Calculated properties

compound; space group; system; method; remark; result
amorphous Al2O3 with 7.2 F per nm²; -; "F atom (bonded to C; one of 2 alike) of intact adsorbed CF2, coverage 0.90 per nm²"; r2SCAN ΔSCF on r2SCAN+rVV10 geometries; "not checked against measurements; one small patch, and a learned potential made the glass; the surface is metastable, as it has a lower form; at best metastable, as a reacted form is lower; less sure, as electrons probably drifted into a level that the hole pulls down"; "ΔBE(F 1s) vs. F bonded to C in CF₂(g) 0.79 eV; final-state relaxation contribution to the F 1s chemical shift from fluorine bonded to carbon in the free CF₂ molecule -1.66 eV"
HfO₂(1̄11) (monoclinic, clean surface); -; "F atom (bonded to C; F-C 1.37 Å) of intact adsorbed hexafluorobutadiene, θ = 0.76 nm⁻²"; HSE06 ΔSCF on r2SCAN+rVV10 geometries; "not checked against measurements; at best metastable, as a reacted form is lower"; F 1s core-level shift relative to F bonded to C in gas-phase C₄F₆ (heavy-atom neighbor at 1.31 Å) -3.43 eV
NH/TiN(111) (1 ML, bulk-continuation N sites); -; "F atom (in F4S, which has no bond to the surface; bonded to S; one of 2 alike) of reacted SF6 (split into F4S (with no bond to the surface) and 2 × F (on Ti)), θ = 1.08 nm⁻²"; r2SCAN ΔSCF on r2SCAN+rVV10 geometries; "not checked against measurements; an idealized termination; other products may be lower; a charge-transfer final state, so the main line may lie higher"; "F 1s binding energy shift relative to F bonded to S in gas-phase SF₆ (work function of the adsorbate-free surface added) -4.80 eV; electronic relaxation part of the work-function-corrected fluorine 1s XPS shift vs. F attached to S in SF₆ vapour (Φ of the adsorbate-free surface added) -3.12 eV"
adsorbate-free Co (0001) facet; -; "F atom (bonded to N; one of 3 alike) of intact adsorbed NF3, θ = 1.19 nm⁻²"; PBEsol ΔSCF on r2SCAN+rVV10 geometries; "not checked against measurements; at best metastable, as a reacted form is lower"; F 1s binding energy shift relative to F bonded to N in gas-phase NF₃ (work function of the adsorbate-free surface added) -3.83 eV
clean (101) face of TiO₂ in the anatase structure; -; "F atom (bonded to H, and to Ti of the surface; donating an H bond to O) of intact adsorbed HF, θ = 0.86 nm⁻²"; HSE06 ΔSCF on r2SCAN+rVV10 geometries; not checked against measurements; ΔBE(F 1s) vs. F bonded to H in HF(g) -1.74 eV
hexagonal La₂O₃; -; F–Si complex (FO–SiLa), charge +2, on the O site with 6 La at 2.73 Å, atom: F with 5 La at 2.55 to 2.87 Å and 6 O at 2.94 to 3.23 Å, part of the defect; r2SCAN ΔSCF; such values missed their lab check, which had only other elements; "F 1s binding energy minus that of fluorine substituting for oxygen in charge state +1 -0.27 eV; initial-state term of ΔE_B(F 1s) (reference: F on the O site, defect charge +1) -0.31 eV; final-state component of the F 1s CLS (vs. F_O with q = +1) 0.04 eV"
H/Si(110) (1 ML, one H on each top Si); -; "F atom (in F2HN, which has no bond to the surface; bonded to N; one of 2 alike) of reacted NF3 (split into F2HN (with H from the slab, with no bond to the surface) and F (on Si)), θ = 0.80 nm⁻²"; HSE06 ΔSCF on r2SCAN+rVV10 geometries; "not checked against measurements; other products may be lower; less sure, as electrons probably drifted into a level that the hole pulls down"; ΔBE(F 1s) vs. F bonded to N in NF₃(g) -2.64 eV
CdTe; -; F at the Te position (FTe), charge -1, atom: F with 2 Cd at 2.21 to 2.22 Å, part of the defect; PBEsol ΔSCF on r2SCAN geometries; such values missed their lab check, which had only other elements; F 1s binding energy minus that of fluorine substituting for tellurium in charge state +1 -0.65 eV
bare TiSi₂ (001) substrate (C54 phase); -; "F atom (bonded to C, and to Ti of the surface; F-C 1.57 Å, F-surface Ti 2.10 Å; one of 2 alike) of intact adsorbed hexafluorobutadiene, θ = 0.64 nm⁻²"; PBEsol ΔSCF on r2SCAN+rVV10 geometries; "not checked against measurements; the thin slab distorts; the surface is metastable, as it has a lower form; at best metastable, as a reacted form is lower"; ΔE_B(F 1s) + Φ(adsorbate-free surface), relative to the average over 2 F bonded to C in gaseous C₄F₆ -4.80 eV
(111) surface of iridium with 25% of its fcc hollows occupied by oxygen in a 2×2 superstructure; -; "F atom (bonded to Ir of the surface; one of 2 alike) of reacted SF4 (split into F2OS (with O from the slab, on Ir) and 2 × F (on Ir)), θ = 0.98 nm⁻²"; PBEsol ΔSCF on r2SCAN+rVV10 geometries; "not checked against measurements; other products may be lower"; ΔE_B(F 1s) + Φ(adsorbate-free surface), relative to the average over 4 F bonded to S in gaseous SF₄ -6.10 eV
cubic CaF₂; #225; Y–F complex (Y(Ca)–Fᵢ), charge 0, atom: F with 3 Ca at 2.26 to 2.41 Å, 1 Y at 2.28 Å and 1 F at 2.41 Å, 2.3 Å from the defect; r2SCAN ΔSCF; such values missed their lab check, which had only other elements; "F 1s XPS chemical shift relative to the defect-free host 0.36 eV; initial-state term of ΔE_B(F 1s) (defective minus perfect crystal) 0.41 eV; ΔE_B(F 1s) due to final-state effects (vs. the pristine host) -0.05 eV"
bare Ge(100), with buckled dimers (p(2×2)); -; "F atom (in F2S; bonded to S; one of 2 alike) of reacted SF4 (split into F2S (on Ge) and 2 × F (on Ge)), coverage 0.78 per nm²"; PBEsol ΔSCF on r2SCAN+rVV10 geometries; "not checked against measurements; other products may be lower; less sure, as electrons probably drifted into a level that the hole pulls down"; F 1s BE shift from the 4-atom average of F bonded to S in gas-phase SF₄ -3.11 eV
OH-terminated m-ZrO₂(1̄11) (4.5 bridging OH nm⁻²); -; "F atom (bonded to C; accepting an H bond from O; one of 3 alike) of intact adsorbed hexafluorobutadiene, θ = 0.75 nm⁻²"; HSE06 ΔSCF on r2SCAN+rVV10 geometries; "not checked against measurements; less sure, as electrons probably drifted into a level that the hole pulls down"; F 1s BE shift from the 3-atom average of F bonded to C in gas-phase C₄F₆ -2.63 eV
bare a-InGaZnO₄ surface; -; "F atom (bonded to C; F-C 1.35 Å; one of 5 alike) of intact adsorbed hexafluorobutadiene, θ = 0.86 nm⁻²"; PBEsol ΔSCF on r2SCAN+rVV10 geometries; "not checked against measurements; one small patch, and a learned potential made the glass; a bond of the surface opens"; F 1s BE shift from the 5-atom average of F bonded to C in gas-phase C₄F₆ -2.10 eV
4H-SiC; #186; Sc–F complex (Sc(Si)–Fᵢ), 4H polytype, charge 0, on the C site with 4 Si at 1.89 Å and the Si site with 4 C at 1.88 to 1.89 Å, atom: F with 1 C at 1.43 Å and 1 Sc at 1.87 Å, part of the defect; r2SCAN ΔSCF; such values missed their lab check, which had only other elements; "F 1s binding energy minus that of fluorine substituting for carbon in charge state +1 -0.62 eV; initial-state term of ΔE_B(F 1s) (reference: F on the C site, defect charge +1) -0.60 eV; final-state component of the F 1s CLS (vs. F_C with q = +1) -0.02 eV"
adsorbate-free Ru (0001) facet; -; F atom (bonded to Ti) of intact adsorbed TiF4, θ = 0.99 nm⁻²; r2SCAN ΔSCF on r2SCAN+rVV10 geometries; not checked against measurements; "F 1s binding energy shift relative to F bonded to Ti in gas-phase TiF₄ (work function of the adsorbate-free surface added) -3.91 eV; F 1s BE shift, initial-state part (adsorbate-free surface WF added, reference: F bonded to Ti in gas-phase TiF₄) -1.30 eV; electronic relaxation part of the work-function-corrected fluorine 1s XPS shift vs. F attached to Ti in TiF₄ vapour (Φ of the adsorbate-free surface added) -2.61 eV"